First-principles data

Within RPBE//rev-vdW-DF2, HCOOH* → HCO* + OH* on CH2CHCHCH2-precovered Ru(0001) (2.0 CH2CHCHCH2/nm²) (1.02 nm² cell) (remark: an adsorbed state may be short-lived) is found to have a reverse barrier referenced to the products adsorbed separately of 0.66 eV.
Within optB88-vdW//rev-vdW-DF2, the reaction SiF* → F* + Si* on Si-terminated tetragonal WSi2(112) precovered with 12.1 O per nm² (1.24 nm² cell) (remark: the same calculation in rev-vdW-DF2 missed its lab check on clean surfaces' barriers; the surface itself rearranges; the layer rearranges into a higher form than its reference, and a lower one may exist; may include a further rebuilding of the surface) is found to have a reverse barrier referenced to the products adsorbed separately of 1.20 eV and a transition-state destabilization relative to the clean surface, both energies referenced to the gas (positive = less stable) of 0.42 eV.
Within r2SCAN+rVV10//rev-vdW-DF2, dissociation of adsorbed C2H2 into CHC* and H* on the Ru/Si-terminated (110) surface of CsCl-type RuSi at an extra Si precoverage of 14.4 nm⁻² (0.97 nm² cell) (remark: the same calculation in rev-vdW-DF2 missed its lab check on clean surfaces' barriers; an adsorbed state may be short-lived; the surface itself rearranges; the barrier may be too high, as the path starts above the reactants' lowest state; the barrier may be too low, as DFT didn't follow the whole path) is found to have a reverse barrier referenced to the products adsorbed separately of 1.11 eV.
Within RPBE//rev-vdW-DF2, the splitting of Si3H8* into SiH3SiH2* and SiH3* on the silicon-terminated (110) face of Mo3Si already carrying 14.8 adsorbed fluorine atoms per square nanometer (1.35 nm² cell) (remark: the surface itself rearranges; the layer rearranges into a higher form than its reference, and a lower one may exist; the layer rearranges into a lower form than its reference; the layer has a lower arrangement that the search missed; counts from the reactant's rearranged layer; the top may be too high, as its layer is in a higher form than the reactant's; may include a further rebuilding of the surface; the barrier may be too low, as DFT didn't follow the whole path; an earlier saddle may be higher) is found to have a reverse barrier referenced to the products adsorbed separately of 3.19 eV.
the reaction C2H2* → 2 CH* on Al-terminated θ-CuAl2(001) precovered with 5.5 N per nm² (1.46 nm² cell) was studied in rev-vdW-DF2 (remark: this method missed its lab check on clean surfaces' barriers; the surface itself rearranges; the barrier may be too high, as the path starts above the reactants' lowest state; the layer rearranges into a higher form than its reference, and a lower one may exist), where its reverse barrier referenced to the products adsorbed separately equals 2.26 eV.